Simulation summary

formula & space group & functional & formation energy referenced to the P63mc phases of BN and AlN [meV per atom] \\
\hline
AlB3N4 & Cm & PBEsol & 290.4 \\